Computed values

crystal & symmetry & system & theory & remark & result \\
\hline
La12Y3In & P4/mmm & neutral Va_La (site 4 of 5), 32-atom cell, from the pure elements & mBEEF & doubtful: it includes the strain energy of another functional's geometry & formation energy E_f 1.76 eV \\
Zr2Ti2CrN5 & I4mm & - & PET-OMat-S (machine-learned potential) & not the ground state & stiffness matrix element C44 96.63 GPa; Poisson's ratio (Voigt–Reuss–Hill average) 0.264; aggregate compressional wave velocity VP 8.000 km s⁻¹; transverse elastic wave velocity in the polycrystal 4.528 km s⁻¹; Debye temperature ΘD from the average sound velocity 680.9 K \\
CdP2 & Pna2_1 & Li_Cd, 1 in 8 & r2SCAN & doubtful & cell spin magnetic moment 0.060 μ_B; maximum spin magnetic moment on a single atom 0.008 μ_B \\
Au3AgIn5 & I-4m2 & - & PBEsol & - & bulk elastic modulus 78 GPa \\
MgTi4N5 & Immm & neutral N interstitial, 50-atom cell, from the pure elements & PET-OMAD-S (machine-learned potential) & - & formation energy E_f 4.07 eV \\
Nb2Pt3 & Fmmm & - & MS-B86bl & - & D(E) averaged from about 0.4 eV below to about 0.4 eV above EF 0.591 states/eV per atom \\
V3RhPt4 & Amm2 & - & MACE-MPA-0 (machine-learned potential) & - & transverse elastic wave velocity in the polycrystal 2.418 km s⁻¹; Debye temperature ΘD from the average sound velocity 331.4 K \\
Li3YAs2 & - & (10-10) film, about 11 Å thick (on the ordered crystal's own axes), with Ag for the outermost Li & HSE06 & - & ionisation energy 5.06 eV \\
Mg4SeTe3 & R3m & (11-20) surface, 6.7 Å film & r2SCAN & - & surface formation energy 0.42 J/m2 \\
ZrTi3Ge2 & I4mm & - & HSE06 & - & D(E) averaged from about 0.4 eV below to about 0.4 eV above EF 0.756 states/eV per atom \\
Ca2Pd2In3 & - & (110)-oriented film, about 8 Å thick (on the ordered crystal's own axes) & PBEsol & - & lattice parameter a 5.627 angstrom; b-axis length 7.443 angstrom; avg. NN distance rNN 2.736 angstrom; geometric thickness (center to center of the outermost atoms) 6.565 angstrom \\
Fe5Si & Cmmm & (010) surface, 17.7 Å film & HSE06 & - & D(E) averaged from about 0.2 eV below to about 0.2 eV above EF 0.342 states/eV per atom; spin polarization P close to the Fermi level -35.20 %; maximum spin magnetic moment on a single atom 3.110 μ_B \\
LaVO3 & - & (100)-oriented film, about 8 Å thick, with Se for the outermost O & HSE06 & doubtful & theoretical energy gap 1.92 eV \\
Lu2TaNbO8 & P2 & neutral Lu vacancy (site 2 of 2), 24-atom cell & DD-RSH-CAM & doubtful & theoretical maximum bandgap in the neighbourhood of the Fermi energy 3.198 eV \\
Tl6SBr4 & P4/mnc & Cd_Tl (site 1 of 2), 1 in 24 & r2SCAN & - & lattice parameter a 8.788 angstrom; unit-cell parameter c 9.398 angstrom; d_avg (doped site to nearest atom) 2.579 angstrom; relative change in mean atomic volume -0.941 % \\
CaNi4B & P6/mmm & Ga_B, 1 in 6 & PET-OMAD-S (machine-learned potential) & - & substitution energy E_sub 1.25 eV \\